DFT results

anatase TiO2 co-doped with 1 Al and 1 V on Ti sites per 8 formula units, lowest arrangement found, stress-free, space group P2, the ideal anatase cell's axes a ≤ b, single domain at 0 K and fixed strain by PBEsol (remark: the same calculation in r2SCAN+rVV10 missed its lab check; a very soft mode makes the permittivity uncertain along one axis; functionals disagree on whether it's polar; the cell is polar, so this may be a frozen ferroelectric's response) => average static permittivity ⟨ε_s⟩ 92.6, static dielectric constant along a 120, static κ along the b axis 120, c-axis static κ 37.2
rutile TiO2 with 2 Ti replaced by Y and 1 oxygen vacancy in a supercell of 16 formula units, lowest arrangement found, stress-free, space group P1, the ideal rutile cell's axes a ≤ b, single domain at 0 K and fixed strain by PBEsol (remark: the same calculation in r2SCAN+rVV10 missed its lab check; the rutile cell is partly reconstructed; the rutile cell can't hold a distortion that may lower it; the cell is polar, so this may be a frozen ferroelectric's response; undoped rutile TiO2 comes out much too soft) => average static permittivity ⟨ε_s⟩ 86.0, static dielectric constant along a 68.0, static κ along the b axis 62.0, c-axis static κ 128
monoclinic (P21/c) Hf0.5Zr0.5O2 with Sc on 6.25% of the cation sites and compensating vacancies on 1.56% of the O sites, stress-free, one quasi-random Hf15Zr15Sc2O63 cell by PBEsol => mean static dielectric constant at fixed strain 19.1, minimum principal static dielectric constant (clamped, constant strain) 16.1, intermediate principal static dielectric constant (strain-clamped) 19.9, largest principal static ε_r at constant strain 21.5
o-Hf0.5Zr0.5O2 (Pca2₁, polar), (001) film at 0% biaxial strain, one quasi-random Hf16Zr16O64 cell by LDA (remark: not checked against measurements) => mean static dielectric constant at fixed strain 22.7, film k value (static, out-of-plane, fixed strain) 23.0, mean optical dielectric constant 5.33, low-frequency dielectric constant along [100], the long axis, at constant strain 20.1, static dielectric tensor component ε_22 at constant strain 25.1, ε_c at fixed strain (static, polar axis) 23.0
monoclinic (P21/c) ZrO2 with Si on 12.5% of the cation sites, with the dopants clustered on neighbouring sites, stress-free, Zr28Si4O64 cell by PBEsol => mean static dielectric constant at fixed strain 20.0, minimum principal static dielectric constant (clamped, constant strain) 17.2, intermediate principal static dielectric constant (strain-clamped) 19.1, largest principal static ε_r at constant strain 23.7
polar orthorhombic (Pca21) Hf0.5Zr0.5O2 with Ti on 6.25% of the cation sites, stress-free, one quasi-random Hf15Zr15Ti2O64 cell by LDA => mean static dielectric constant at fixed strain 24.6, low-frequency dielectric constant along [100], the long axis, at constant strain 21.7, static dielectric tensor component ε_22 at constant strain 27.4, ε_c at fixed strain (static, polar axis) 24.7
Pb-substituted polar orthorhombic Hf0.5Zr0.5O2 with Pb on 3.12% of cation sites and 1.56% of the O sites vacant to compensate it, stress-free, one quasi-random Zr16Hf15PbO63 cell by r2SCAN+rVV10 => mean static dielectric constant at fixed strain 23.5, low-frequency dielectric constant along [100], the long axis, at constant strain 20.8, static dielectric tensor component ε_22 at constant strain 24.6, ε_c at fixed strain (static, polar axis) 25.1
m-phase HfO2 (space group P21/c) with 12.5% Ce on the cation sublattice in a clustered, adjacent-site configuration, stress-free, Hf28Ce4O64 cell by HSE06 => mean static dielectric constant at fixed strain 18.9, minimum principal static dielectric constant (clamped, constant strain) 16.3, intermediate principal static dielectric constant (strain-clamped) 19.2, largest principal static ε_r at constant strain 21.3
Sn-substituted HfO2 with the tetragonal P42/nmc structure and an Sn cation fraction of 6.25%, clamped to the polar phase's (111) plane at 0% biaxial strain, in its own lowest orientation, one quasi-random Hf30Sn2O64 cell by PBEsol (remark: the same calculation in r2SCAN+rVV10 missed its lab check; the tetragonal cell is distorted, and is tetragonal only on average) => mean static dielectric constant at fixed strain 65.6, out-of-plane static permittivity at fixed strain, fourfold axis about 55° from the film normal 73.9, minimum principal static dielectric constant (clamped, constant strain) 18.4, intermediate principal static dielectric constant (strain-clamped) 78.4, largest principal static ε_r at constant strain 100.1
monoclinic HfO2, space group P21/c, doped with aluminum (12.5% of cation sites) and containing 3.12% compensating oxygen vacancies, clamped to the polar phase's (001) plane at -2% biaxial strain, in its own lowest orientation, one quasi-random Hf28Al4O62 cell by LDA (remark: not checked against measurements) => mean static dielectric constant at fixed strain 16.8, clamped out-of-plane static dielectric constant with the long axis normal to the film and the 2-fold axis in-plane 14.3, mean optical dielectric constant 4.85, minimum principal static dielectric constant (clamped, constant strain) 14.1, intermediate principal static dielectric constant (strain-clamped) 17.3, largest principal static ε_r at constant strain 18.9
t-ZrO2:Al (P42/nmc) with 6.25% Al on the cation sublattice and 1.56% charge-compensating V_O on the O sublattice, clamped to the polar phase's (111) plane at +1% biaxial strain, in its own lowest orientation, one quasi-random Zr30Al2O63 cell by r2SCAN+rVV10 (remark: this method missed its lab check) => mean static dielectric constant at fixed strain 54.6, out-of-plane static permittivity at fixed strain, fourfold axis about 55° from the film normal 38.0, minimum principal static dielectric constant (clamped, constant strain) 19.3, intermediate principal static dielectric constant (strain-clamped) 50.3, largest principal static ε_r at constant strain 94.0
monoclinic ZrO2, space group P21/c, doped with lanthanum (6.25% of cation sites) and containing 1.56% compensating oxygen vacancies, clamped to the polar phase's (001) plane at 0% biaxial strain, in its own lowest orientation, one quasi-random Zr30La2O63 cell by LDA (remark: not checked against measurements) => mean static dielectric constant at fixed strain 20.1, clamped out-of-plane static dielectric constant with the long axis normal to the film and the 2-fold axis in-plane 16.9, mean optical dielectric constant 5.30, minimum principal static dielectric constant (clamped, constant strain) 16.7, intermediate principal static dielectric constant (strain-clamped) 21.2, largest principal static ε_r at constant strain 22.3
monoclinic Hf0.5Zr0.5O2 (P21/c) with 3.12% of its metal sites occupied by Si and 1.56% of its O sites empty, the vacancies being uncompensated, stress-free, one quasi-random Zr16Hf15SiO63 cell by PBEsol (remark: not checked against measurements) => mean static dielectric constant at fixed strain 19.4, mean optical dielectric constant 5.42, minimum principal static dielectric constant (clamped, constant strain) 15.9, intermediate principal static dielectric constant (strain-clamped) 19.9, largest principal static ε_r at constant strain 22.4
t-ZrO2:Mg (P42/nmc) with 3.12% Mg on the cation sublattice and 1.56% charge-compensating V_O on the O sublattice, clamped to the polar phase's (001) plane at 0% biaxial strain, in its own lowest orientation, one quasi-random Zr31MgO63 cell by r2SCAN (remark: the same calculation in r2SCAN+rVV10 missed its lab check) => mean static dielectric constant at fixed strain 61.8, static ε_zz at fixed strain, z along the film normal and the fourfold axis normal to z 83.0, minimum principal static dielectric constant (clamped, constant strain) 18.6, intermediate principal static dielectric constant (strain-clamped) 78.4, largest principal static ε_r at constant strain 88.5
SrTiO3 with the perovskite structure, (001) film clamped to the lattice of SrIrO3, space group Ima2, pseudocubic axes a ≤ b, single domain at 0 K and fixed strain by r2SCAN+rVV10 with PBEsol's Born charges and ε∞ (remark: this method missed its lab check; the cell is polar, so this may be a frozen ferroelectric's response; omits the quantum motion that keeps real SrTiO3 non-polar) => average static permittivity ⟨ε_s⟩ 172, zero-frequency dielectric constant for E ⊥ film plane 217, static dielectric constant along a 150, static κ along the b axis 150, c-axis static κ 217
ZrO2 with the monoclinic P21/c structure and 6.25% cationic substitution by Si, clamped to the polar phase's (111) plane at -1% biaxial strain, in its own lowest orientation, one quasi-random Zr30Si2O64 cell by PBEsol (remark: not checked against measurements; the monoclinic phase is strongly distorted; linear only in small fields) => mean static dielectric constant at fixed strain 25.8, ε_r,⊥ (static, clamped), long axis ~55° and twofold axis ~55° to the film's normal, normal within its acute angle 22.9, minimum principal static dielectric constant (clamped, constant strain) 18.0, intermediate principal static dielectric constant (strain-clamped) 25.1, largest principal static ε_r at constant strain 34.2
Dy-substituted polar orthorhombic HfO2 with Dy on 12.5% of cation sites and 3.12% of the O sites vacant to compensate it, stress-free, one quasi-random Hf28Dy4O62 cell by HSE06 => mean static dielectric constant at fixed strain 21.7, low-frequency dielectric constant along [100], the long axis, at constant strain 18.8, static dielectric tensor component ε_22 at constant strain 22.0, ε_c at fixed strain (static, polar axis) 24.4
ZrO2:Y,Nb (6.25 and 6.25 cat%, respectively) in the monoclinic P21/c phase, clamped to the polar phase's (001) plane at +2% biaxial strain, in its own lowest orientation, one quasi-random Zr28Y2Nb2O64 cell by PBEsol (remark: not checked against measurements) => mean static dielectric constant at fixed strain 21.3, ε_r,⊥ (static, clamped), long axis and twofold axis in the film's plane 24.3, mean optical dielectric constant 5.33, minimum principal static dielectric constant (clamped, constant strain) 17.6, intermediate principal static dielectric constant (strain-clamped) 21.7, largest principal static ε_r at constant strain 24.4
anatase TiO2 with 7 Ge for Ti in 8 formula units, one quasi-random cell, stress-free, space group P-42m, the ideal anatase cell's axes a ≤ b, single domain at 0 K and fixed strain by PBEsol (remark: the same calculation in r2SCAN+rVV10 missed its lab check) => average static permittivity ⟨ε_s⟩ 13.1, static dielectric constant along a 14.9, static κ along the b axis 14.9, c-axis static κ 9.57
monoclinic (P21/c) Hf0.5Zr0.5O2 with Ge on 18.8% of the cation sites, stress-free, one quasi-random Hf13Zr13Ge6O64 cell by HSE06 (remark: the monoclinic phase is strongly distorted) => mean static dielectric constant at fixed strain 17.9, minimum principal static dielectric constant (clamped, constant strain) 15.1, intermediate principal static dielectric constant (strain-clamped) 18.5, largest principal static ε_r at constant strain 20.1
t-Hf0.75Zr0.25O2:Ba (P42/nmc) with 3.12% Ba on the cation sublattice and 1.56% charge-compensating V_O on the O sublattice, stress-free, one quasi-random Hf23Zr8BaO63 cell by HSE06 (remark: the same calculation in r2SCAN+rVV10 missed its lab check; the tetragonal cell is distorted, and is tetragonal only on average) => mean static dielectric constant at fixed strain 36.1, minimum principal static dielectric constant (clamped, constant strain) 29.1, intermediate principal static dielectric constant (strain-clamped) 32.0, largest principal static ε_r at constant strain 47.1
monoclinic (P21/c) Hf0.5Zr0.5O2 with Y on 12.5% of the cation sites and compensating vacancies on 3.12% of the O sites, clamped to the polar phase's (001) plane at 0% biaxial strain, in its own lowest orientation, one quasi-random Hf14Zr14Y4O62 cell by r2SCAN (remark: not checked against measurements) => mean static dielectric constant at fixed strain 18.5, clamped out-of-plane static dielectric constant with the long axis normal to the film and the 2-fold axis in-plane 16.2, mean optical dielectric constant 4.57, minimum principal static dielectric constant (clamped, constant strain) 15.9, intermediate principal static dielectric constant (strain-clamped) 19.4, largest principal static ε_r at constant strain 20.0
monoclinic HfO2, space group P21/c, doped with scandium (6.25% of cation sites) and containing 1.56% compensating oxygen vacancies, clamped to the polar phase's (111) plane at +3% biaxial strain, in its own lowest orientation, one quasi-random Hf30Sc2O63 cell by PBEsol (remark: not checked against measurements) => mean static dielectric constant at fixed strain 19.3, out-of-plane static permittivity at fixed strain, long axis about 55° and twofold axis about 55° from the film normal, with the normal inside the obtuse monoclinic angle 19.3, mean optical dielectric constant 5.04, minimum principal static dielectric constant (clamped, constant strain) 15.9, intermediate principal static dielectric constant (strain-clamped) 20.1, largest principal static ε_r at constant strain 22.0
monoclinic ZrO2, space group P21/c, doped with barium (9.38% of cation sites) and containing 4.69% compensating oxygen vacancies, stress-free, one quasi-random Zr29Ba3O61 cell by PBEsol => mean static dielectric constant at fixed strain 21.5, minimum principal static dielectric constant (clamped, constant strain) 18.0, intermediate principal static dielectric constant (strain-clamped) 23.0, largest principal static ε_r at constant strain 23.6